Simulation summary

| Formula | Method | Remark | log10 k_des(200 °C) in s⁻¹ | log10 k_des(300 °C) in s⁻¹ | log10 k_des(400 °C) in s⁻¹ |
|---|---|---|---|---|---|
| AlHF2 adsorbed on Al/Ir-terminated IrAl(110) | detailed balance with unit sticking on rev-vdW-DF2 | this method missed its lab check on binding energies; a bond is so stretched that an adsorbate may be little more than its pieces | -14.5 | -9.0 | -5.2 |